MgI₂O₆ in P2₁; r2SCAN; ε_∞: 3.45; lowest Γ-point optical vibrational wavenumber: 60 1/cm; ω_max(Γ) with LO–TO splitting: 864 1/cm; average polar-mode frequency ⟨ω⟩: 298 1/cm